Computed values

When cubic LaAlO3 (Pm-3m) (+3% uniaxial strain along [110], other dimensions held) is calculated with MACE-MPA-0 (machine-learned potential), the elastic strain energy is 11.07 meV per atom and the σ (uniaxial, tension positive) is 10.33 GPa.
When GeSi3O8 (C2) (+2% biaxial strain in the (001) plane, other dimensions held) is calculated with SevenNet-l3i5 (machine-learned potential), the elastic strain energy is 2.021 meV per atom and the average in-plane stress (tensile positive) is 1.014 GPa.